Simulation summary

formula	symmetry	system	theory	remark	highest Γ-point phonon frequency [cm⁻¹]
intermetallic Ir2AuZn4	Cmmm, No. 65	-	SevenNet-l3i5 (machine-learned potential)	without LO-TO splitting	225
intermetallic CsNa2Bi	Pmmn, No. 59	under uniaxial strain of -1.5% in the [010] direction	DFT (PBEsol)	without LO-TO splitting	179
calcium pyrovanadate	P-1, No. 2	under uniaxial strain of -1.5% in the [010] direction	DFT (r2SCAN)	without LO-TO splitting	954
CoPdPt2N	P4/mmm	-	hybrid DFT (HSE06)	doubtful; without LO-TO splitting	617
Sn2PbSi	P3m1	-	hybrid DFT (HSE06)	without LO-TO splitting	413
HNa3S	Pm-3m, No. 221	-	PET-OMat-S (machine-learned potential)	without LO-TO splitting	910
In2AlGaAs2Sb2	Pm	on the lattice of In2AlGaP2Sb2	PET-OMat-S (machine-learned potential)	without LO-TO splitting	337
calcium tin telluride CaSn2Te3	P-3m1, No. 164	-	DFT (LDA)	without LO-TO splitting	190
Cd6S5Se	P31m, No. 157	-	r2SCAN+D3(BJ)	without LO-TO splitting	296
Be2Cd3Se2Te3	Imm2, No. 44	under 2 GPa pressure	DFT (r2SCAN)	without LO-TO splitting	493
zinc indium telluride Zn5InTe	P4/mmm, No. 123	-	hybrid DFT (HSE06)	without LO-TO splitting	155
MgAs2O6	C2/m	-	DFT (PBEsol)	without LO-TO splitting	938
barium bismuth oxide BaBi2O4	R-3m, No. 166	-	HSE06+D3	without LO-TO splitting	701
yttrium zinc germanide YZn2Ge	P4/mmm, No. 123	(001) biaxial strain, ε = +2.4%	hybrid DFT (HSE06)	without LO-TO splitting	199
tantalum rhodium boride TaRh2B4	Immm, No. 71	under uniaxial strain of +1.5% in the [001] direction	SevenNet-0 (machine-learned potential)	doubtful: it relaxed to a cell whose proportions differ from the given one's by over 8%; without LO-TO splitting	595
intermetallic Nb6Cu3Ag	Amm2, No. 38	(010) biaxial strain, ε = -1.5%	PET-OMat-S (machine-learned potential)	without LO-TO splitting	247
In5NP4	R3m, No. 160	-	GFN1-xTB (tight binding)	without LO-TO splitting	416
AgCu7	Fm-3m	-	GFN1-xTB (tight binding)	without LO-TO splitting	184
lead metaniobate	C2/m, No. 12	-	MACE-MPA-0 (machine-learned potential)	without LO-TO splitting	795
In5As4Sb	I-4	-	WC	without LO-TO splitting	221
calcium strontium chloride Ca2SrCl6	P-62m, No. 189	using the Ca2SrBr6 cell parameters	DFT (PBEsol)	without LO-TO splitting	187
intermetallic Mo2RuCu	Fm-3m, No. 225	-	DFT (r2SCAN)	without LO-TO splitting	183
intermetallic CuAl4	R-3m, No. 166	-	PET-OMat-S (machine-learned potential)	without LO-TO splitting	322
Be5Se2Te3	I-4m2, No. 119	-	PET-OMat-S (machine-learned potential)	without LO-TO splitting	560